Computed values

[transition-state theory on ωB97M(2)//PBE0-D3(BJ)] gas-phase reaction BCl2(NHEt) → BCl2(NH2) + C2H4 (remark: not checked against measurements): log10 of the high-pressure rate constant in s⁻¹ (200 °C) = -25.3, log10 of the high-pressure rate constant in s⁻¹ (300 °C) = -18.4, log10 of the high-pressure rate constant in s⁻¹ (400 °C) = -13.6
[transition-state theory on ωB97M-V//PBE0-D3(BJ)] gas-phase reaction SnH3(nPr) → SnH4 + propene (remark: not checked against measurements): log10 of the high-pressure rate constant in s⁻¹ (200 °C) = -23.3, log10 of the high-pressure rate constant in s⁻¹ (300 °C) = -16.8, log10 of the high-pressure rate constant in s⁻¹ (400 °C) = -12.3
[transition-state theory on ωB97M-V//PBE0-D3(BJ)] gas-phase reaction ZrCl3(NiPr2) → ZrCl3(NHiPr) + propene (remark: not checked against measurements): log10 of the high-pressure rate constant in s⁻¹ (200 °C) = -16.6, log10 of the high-pressure rate constant in s⁻¹ (300 °C) = -11.2, log10 of the high-pressure rate constant in s⁻¹ (400 °C) = -7.4
[transition-state theory on PBE0-D3(BJ)] gas-phase reaction PH2(iBu) → PH + isobutane (remark: not checked against measurements; the products need a change of spin): log10 of the high-pressure rate constant in s⁻¹ (200 °C) = -15.0, log10 of the high-pressure rate constant in s⁻¹ (300 °C) = -10.0, log10 of the high-pressure rate constant in s⁻¹ (400 °C) = -6.5
[transition-state theory on ωB97M-V//PBE0-D3(BJ)] gas-phase reaction BH2(tBu) → BH3 + Me2C=CH2 (remark: not checked against measurements; the saddle lies below the separated products): log10 of the high-pressure rate constant in s⁻¹ (200 °C) = 4.3, log10 of the high-pressure rate constant in s⁻¹ (300 °C) = 5.7, log10 of the high-pressure rate constant in s⁻¹ (400 °C) = 6.7
[transition-state theory on ωB97M-V//PBE0-D3(BJ)] the gas-phase reaction GeH3(NEtMe) → GeH3(NHMe) + C2H4 (remark: not checked against measurements): log10 of the high-pressure rate constant in s⁻¹ (200 °C) = -16.8, log10 of the high-pressure rate constant in s⁻¹ (300 °C) = -11.5, log10 of the high-pressure rate constant in s⁻¹ (400 °C) = -7.8
[transition-state theory on ωB97M-V//PBE0-D3(BJ)] gas-phase reaction GeMe3(OtBu) → GeMe3(OH) + Me2C=CH2 (remark: not checked against measurements): log10 of the high-pressure rate constant in s⁻¹ (200 °C) = -13.5, log10 of the high-pressure rate constant in s⁻¹ (300 °C) = -8.7, log10 of the high-pressure rate constant in s⁻¹ (400 °C) = -5.3
[transition-state theory on r2SCAN-D4//PBE0-D3(BJ)] gas-phase reaction AsH2(OSiMe3) → AsH + SiMe3(OH) (remark: not checked against measurements; the products need a change of spin): log10 of the high-pressure rate constant in s⁻¹ (200 °C) = -9.7, log10 of the high-pressure rate constant in s⁻¹ (300 °C) = -5.7, log10 of the high-pressure rate constant in s⁻¹ (400 °C) = -2.8
[transition-state theory on r2SCAN-D4//PBE0-D3(BJ)] gas-phase reaction BMe2(tBu) → BHMe2 + Me2C=CH2 (remark: not checked against measurements): log10 of the high-pressure rate constant in s⁻¹ (200 °C) = -2.2, log10 of the high-pressure rate constant in s⁻¹ (300 °C) = 0.2, log10 of the high-pressure rate constant in s⁻¹ (400 °C) = 2.0
[transition-state theory on PBE0-D3(BJ)] the gas-phase reaction GaCl2(NEt2) → GaHCl2 + EtN=CHMe (remark: not checked against measurements): log10 of the high-pressure rate constant in s⁻¹ (200 °C) = -4.6, log10 of the high-pressure rate constant in s⁻¹ (300 °C) = -1.4, log10 of the high-pressure rate constant in s⁻¹ (400 °C) = 0.8
[transition-state theory on ωB97M-V//PBE0-D3(BJ)] the gas-phase reaction GaMe2(iPr) → GaHMe2 + propene (remark: not checked against measurements): log10 of the high-pressure rate constant in s⁻¹ (200 °C) = -4.3, log10 of the high-pressure rate constant in s⁻¹ (300 °C) = -1.3, log10 of the high-pressure rate constant in s⁻¹ (400 °C) = 0.8
[transition-state theory on CCSD(T)//ωB97M-V] gas-phase reaction BiH2(iPr) → BiH3 + propene (remark: not checked against measurements): log10 of the high-pressure rate constant in s⁻¹ (200 °C) = -9.8, log10 of the high-pressure rate constant in s⁻¹ (300 °C) = -5.6, log10 of the high-pressure rate constant in s⁻¹ (400 °C) = -2.7
[transition-state theory on CCSD(T)//PBE0-D3(BJ)] gas-phase reaction AlCl2(NiPr2) → AlHCl2 + iPrN=CMe2 (remark: not checked against measurements; the saddle lies below the separated products): log10 of the high-pressure rate constant in s⁻¹ (200 °C) = -1.5, log10 of the high-pressure rate constant in s⁻¹ (300 °C) = 1.1, log10 of the high-pressure rate constant in s⁻¹ (400 °C) = 2.9
[transition-state theory on PBE0-D3(BJ)] gas-phase reaction Se(NHtBu)2 → Se(NH2)(NHtBu) + Me2C=CH2 (remark: not checked against measurements): log10 of the high-pressure rate constant in s⁻¹ (200 °C) = -15.7, log10 of the high-pressure rate constant in s⁻¹ (300 °C) = -10.5, log10 of the high-pressure rate constant in s⁻¹ (400 °C) = -6.9
[transition-state theory on ωB97M-V//PBE0-D3(BJ)] gas-phase reaction TaHF4 → TaF3 + HF (remark: not checked against measurements; the saddle lies below the separated products): log10 of the high-pressure rate constant in s⁻¹ (200 °C) = -15.9, log10 of the high-pressure rate constant in s⁻¹ (300 °C) = -10.7, log10 of the high-pressure rate constant in s⁻¹ (400 °C) = -7.1
[transition-state theory on CCSD(T)//PBE0-D3(BJ)] the gas-phase reaction MoEt4 → MoHEt3 + C2H4 (remark: not checked against measurements): log10 of the high-pressure rate constant in s⁻¹ (200 °C) = -2.8, log10 of the high-pressure rate constant in s⁻¹ (300 °C) = -0.2, log10 of the high-pressure rate constant in s⁻¹ (400 °C) = 1.7